First-principles data

| Compound | System | Theory | Electron band mass [mₑ] | experiment |
|---|---|---|---|---|
| 8H-silicon carbide | -0.8% biaxial strain parallel to (11-20) | HSE06 | 0.37 | unstrained SiC (phase not stated): electron mass = 0.6 m_e (mean value) |